Q: What does r2SCAN meta-GGA give for a neutral In vacancy (VIn) (site 4 of 4) in In4Al4P3As5 [Cm, #8] (simulation box of 32 atoms) (remark: doubtful: the moment doesn't fit the electron count, so bands are partly filled on this k-mesh)?
A: The net spin magnetic moment per cell is 2.157 Bohr magnetons and the largest atomic spin magnetic moment is 0.450 Bohr magnetons.

Task: estimate the r2SCAN meta-GGA result for substitutional Mg on the Ge site (MgGe) in alpha-PbO2-type GeO2 (1 in every 8 substituted).
Answer: net spin magnetic moment per cell 2 Bohr magnetons and largest atomic spin magnetic moment 0.419 Bohr magnetons

Q: What does DFT-LDA give for a neutral Al vacancy (VAl) in potassium sodium aluminum silicide (KNaAl2Si2) [P4mm, #99] (simulation box of 48 atoms) (remark: doubtful)?
A: The net spin magnetic moment per cell is 0.000 Bohr magnetons and the largest atomic spin magnetic moment is 0.000 Bohr magnetons.

Q: What does r²SCAN+D3(BJ)-ATM give for La substituting for V in scheelite-type LuVO4 [I41/a] (25% La)?
A: The net spin magnetic moment per cell is 2 Bohr magnetons and the largest atomic spin magnetic moment is 0.673 Bohr magnetons.

Q: What does DD-RSH-CAM give for substitutional C on the Se site (CSe) in chalcopyrite CuAlSe2 (doped with 3.12% carbon) (remark: doubtful)?
A: The net spin magnetic moment per cell is 0.000 Bohr magnetons.

Task: estimate the r²SCAN+rVV10 result for substitutional Ge on the B site (GeB) in Ca3BPO3 [P63/mmc, #194] (1 in every 6 substituted).
Answer: net spin magnetic moment per cell 1 Bohr magnetons and largest atomic spin magnetic moment 0.118 Bohr magnetons

Q: What does DFT-LDA give for a neutral P vacancy (site 4 of 4) in In2GaBP4 [Pm] (32-atom cell) (remark: doubtful)?
A: The net spin magnetic moment per cell is 0.000 Bohr magnetons and the largest atomic spin magnetic moment is 0.000 Bohr magnetons.

Task: estimate the TASK result for a neutral Sn antisite on the In site (SnIn) in indium tin molybdenum oxide (In2SnMoO8) [Cmmm, #65] (simulation box of 24 atoms).
Answer: net spin magnetic moment per cell 1 Bohr magnetons and largest atomic spin magnetic moment 0.749 Bohr magnetons

Task: estimate the DFT (PBEsol) result for Bi substituting for Ag in alpha-AgGaO2 [R-3m] (1 in 13).
Answer: net spin magnetic moment per cell 1.926 Bohr magnetons

Task: estimate the r²SCAN+D3(BJ)-ATM result for substitutional Y on the Ta site (YTa) in tantalum oxide (Ta2O5) [Cmmm, #65] (1 in every 8 substituted).
Answer: net spin magnetic moment per cell 2 Bohr magnetons and largest atomic spin magnetic moment 0.342 Bohr magnetons

Q: What does DFT (PBEsol) give for substitutional S on the Cl site (SCl) (4-fold site) in potassium chloride (KCl3) [P-1, #2] (1 in every 24 substituted)?
A: The net spin magnetic moment per cell is 1 Bohr magnetons and the largest atomic spin magnetic moment is 0.418 Bohr magnetons.

Q: What does DFT (PBEsol) give for Mn substituting for Ir in Mg4IrPtSn2 [P-6m2] (1 in 4) (remark: doubtful)?
A: The net spin magnetic moment per cell is 1.996 Bohr magnetons.

Task: estimate the DFT (PBEsol) result for Si substituting for N (site 1 of 4) in HfTi5N4O6 [Cm] (1 in 12).
Answer: net spin magnetic moment per cell 1 Bohr magnetons and largest atomic spin magnetic moment 0.257 Bohr magnetons

Q: What does r2SCAN meta-GGA give for Ge substituting for O in LiLa2FeO6 [R-3] (1 in 24) (remark: not the ground state)?
A: The net spin magnetic moment per cell is 16 Bohr magnetons and the largest atomic spin magnetic moment is 3.182 Bohr magnetons.

Task: estimate the r2SCAN meta-GGA result for substitutional P on the Zn site (PZn) in ilmenite ZnSnO3 (doped with 25% phosphorus).
Answer: net spin magnetic moment per cell 1 Bohr magnetons and largest atomic spin magnetic moment 0.167 Bohr magnetons

Task: estimate the PBEsol+D3 result for a neutral Al vacancy (VAl) (next to 4 P) in Ga2Al2P3As [P3m1, #156] (simulation box of 32 atoms) (remark: doubtful).
Answer: net spin magnetic moment per cell 1.096 Bohr magnetons

Q: What does r2SCAN meta-GGA give for Sc substituting for Zr (6-fold site) in Zr10FeSb5 [C2] (1 in 20) (remark: doubtful)?
A: The net spin magnetic moment per cell is 4.985 Bohr magnetons.

Q: What does DFT (PBEsol) give for substitutional C on the N site (CN) (5-fold site) in calcium niobium nitride (Ca2NbN3) [Cmc21, #36] (doped with 8.33% carbon)?
A: The net spin magnetic moment per cell is 1 Bohr magnetons and the largest atomic spin magnetic moment is 0.421 Bohr magnetons.

Task: estimate the r²SCAN+rVV10 result for a neutral Cr antisite on the Tl site (CrTl) in thallium chromium lead oxide (Tl2Cr2PbO8) [R-3m, #166] (simulation box of 26 atoms).
Answer: net spin magnetic moment per cell 5 Bohr magnetons and largest atomic spin magnetic moment 2.299 Bohr magnetons

Task: estimate the rev-vdW-DF2 result for Bi substituting for S in Al4TeSe2S [P3m1] (1 in 4) (remark: doubtful: the moment doesn't fit the electron count, so bands are partly filled on this k-mesh).
Answer: net spin magnetic moment per cell 0.563 Bohr magnetons and largest atomic spin magnetic moment 0.120 Bohr magnetons

Task: estimate the r²SCAN+D4 result for a neutral Sb vacancy (VSb) (site 1 of 3) in In7GaAs5Sb3 [R3m, #160] (simulation box of 48 atoms) (remark: doubtful).
Answer: net spin magnetic moment per cell 0.317 Bohr magnetons and largest atomic spin magnetic moment 0.038 Bohr magnetons

Q: What does r2SCAN meta-GGA give for Bi substituting for Mo (site 2 of 2) in Zn3Mo2O9 [P21/m] (1 in 4)?
A: The net spin magnetic moment per cell is 1 Bohr magnetons and the largest atomic spin magnetic moment is 0.222 Bohr magnetons.

Task: estimate the r²SCAN+D3(BJ) result for substitutional Ti on the Ca site (TiCa) in Ca-Rh-In compound Ca2RhIn3 [R-3m, #166] (1 in every 8 substituted) (remark: doubtful).
Answer: net spin magnetic moment per cell 1.631 Bohr magnetons

Q: What does DFT (PBEsol) give for a neutral Al vacancy (VAl) (site 1 of 4) in scandium aluminum nitride (ScAl2N3) [P3m1, #156] (simulation box of 48 atoms)?
A: The net spin magnetic moment per cell is 1 Bohr magnetons and the largest atomic spin magnetic moment is 0.239 Bohr magnetons.